compound, symmetry, case, method, remark, result
reaction Ru(EtCp)(dmpd)* → Ru(CH3C(CH)CHC(CH2)CH3)(EtCp)* + H* on Ru(0001) precovered with 1.3 (EtCp) per nm², -, "1.59 nm² cell, dmpd: 2,4-dimethylpentadienyl", rev-vdW-DF2, "this method missed its lab check on clean surfaces' barriers; the barrier may be too high, as the path starts above the reactants' lowest state", "E_a from the adsorbed reactant 0.71 eV; coverage-induced shift of the transition-state energy from its clean-surface value, both relative to the gas phase 0.63 eV"
(111)-oriented TiN with O on every N site of the next growth layer and H attached to one of every three such O atoms, -, "surface O atom (bonded to 3 Ti; 0.1 Å below the adsorbate-free surface's top heavy atom) beside reacted NH2 (turned into NH3 (with H from the slab, with no bond to the surface)), areal coverage of 1.08 per square nanometer", r2SCAN ΔSCF on r2SCAN+rVV10 geometries, "its lab check passed, but had no case like this; an idealized termination; other products may be lower", "O 1s binding energy (referenced to the Fermi level, calibrated to one measured line) 530.08 eV"
CN overlayer on Ni(111), -, 0.85 nm² of surface per periodic cell, rev-vdW-DF2, the surface itself rearranges, work function at an adsorbate density of 5.9 nm⁻² 6.42 eV; average Bader charge per adsorbate at a coverage of 5.9 nm⁻² -0.68 e; work function at an adsorbate density of 7.1 nm⁻² 7.12 eV; average Bader charge per adsorbate at a coverage of 7.1 nm⁻² -0.62 e
H_i in a-InGaZnO4 (quench rate 270 K/ps), -, "structure 3, 168 atoms per cell", DD-PBE0, a learned potential made the glass; not checked against measurements, "(+1/-1) transition level below the conduction band minimum (most stable site for each charge state, hydride only for charge -1) -0.61 eV; E_C − ε(+1/-1) with each charge state at its lowest-energy site -0.33 eV"
Au_Ta in a-Cu50Ta50, -, unweighted average over sites, RPBE on r2SCAN geometries, not checked against measurements; a learned potential made the glass; only 2 sites gave a value, E_f of the substitutional defect relative to bulk Au and bulk Ta 0.05 eV
"hydroxylated α-Al2O3(0001), with 15.3 bridging OH per nm², after adsorbing 5.8 HCl per nm²", -, 1.37 nm² cell, rev-vdW-DF2//r2SCAN+rVV10, -, "E_vac(modified) − E_vac(unmodified), each relative to the potential deep in the slab 3.19 eV"
Si-I, -, "sulfur at a substitutional site complexed with a vacancy, charge +1, spin 1/2, about Cs symmetry, nucleus: Si with 3 Si at 2.36 to 2.48 Å, 3.66 Å from the atom with the most spin, mean of 2 alike", DFT-HSE06, -, spin-up minus spin-down electron count in the atom's Voronoi cell 0.030 electrons; atomic s spin population ρ_s (PAW sphere) 0.004 electrons; p-orbital spin population in the atom's PAW sphere 0.004 electrons; d-projected spin magnetization within the atom's PAW sphere 0.002 electrons
Si-terminated fluorite CoSi2(111) with an ordered adlayer of one H atom per primitive surface cell, -, "cut with its top layer 0.77 Å above the next (Co) layer, primitive surface cell", PBEsol + Boltzmann transport, the same calculation in r2SCAN missed its lab check on pure metals; the layer's order was imposed; the layer has no moiré or disorder to scatter from, "fraction of drift momentum lost in surface scattering, 1 - p (0 if specular) 0.332; surface-scattering contribution to the resistivity–thickness product per surface, thick-film limit 6.18 μΩ cm nm"
AlH(hfac)(a) → AlH(a) + hfac(a) on the rhodium (111) surface, -, hfac: hexafluoroacetylacetonate, RPBE//rev-vdW-DF2, this method puts whole depositions too far uphill, reaction energy with each species adsorbed separately 1.38 eV
alpha-quartz O2Si, "P3221, no. 154", "aluminum replacing silicon complexed with nitrogen replacing oxygen, charge +1, spin 1/2, about C1 symmetry, nucleus: N with 1 O at 1.34 Å, 1 Si at 1.82 Å and 1 Al at 1.92 Å, part of the defect and with the most spin", DD-PBE0 on HSE06 geometries, "the sign means little, as η is near 1", e²Qq/h (¹⁴N) -5.43 MHz
AlN, F-43m, "antiphase boundary on (112), after sliding sideways from the ideal structure, mean of two inequivalent boundaries", LDA on r2SCAN geometries, "not checked against measurements; the two boundaries charge each other, so it depends on their spacing", fault energy per unit area 6227 mJ/m²
the gas-phase reaction LaCl2 → LaCl + Cl, -, -, CCSD(T)//PBE0-D3(BJ), not checked against measurements; a ground state's spin is unsure, enthalpy of bond dissociation at 298 K 483.5 kJ/mol
electron-impact cracking of CrO2Cl gas to CrOCl⁺ + O + 2e⁻, -, -, PBE0-D3(BJ)//ωB97X-D3(BJ), not checked against measurements; the double hybrid and the other functionals disagree; a ground state's spin is unsure, thermochemical threshold E_th(0 K) 13.48 eV
gaseous Sn(O2CH)⁻, -, "rearranged, anion of: (formato)tin", ωB97M-V//ωB97X-D3(BJ), -, 2S+1 (ground state) 3
sandwich of non-crystalline Al2O3 between molybdenum (110) slabs enriched in oxygen by 6.2 atoms per nm², -, O atom (bonded to 2 Al at 1.75 to 1.79 Å and 1 Mo at 2.15 Å; 2.2 Å into the amorphous Al2O3 from the electrode's outer plane) in a stack, r2SCAN ΔSCF, "atoms' shifts narrowly missed their lab check; one small model of the interface; the stack has a lower, rebuilt form; the shift's zero is unsure by a few tenths of an eV", O 1s core-level shift with respect to the mean binding energy in a-Al2O3 3–5.5 Å from the metal -0.95 eV
the reaction Mo(CH2CHCHCH2)3(g) + 12 HCOOH(g) → Mo(s) + 24 CO(g) + 21 H2(g), -, -, RPBE//rev-vdW-DF2, "this method missed its lab check, putting depositions too far uphill", ZPE-uncorrected reaction energy (electronic energies only) 23.73 eV; reaction free energy at 200 °C with each gas at 1 bar -2.83 eV; reaction free energy at 300 °C with each gas at 1 bar -7.26 eV; reaction free energy at 400 °C with each gas at 1 bar -11.71 eV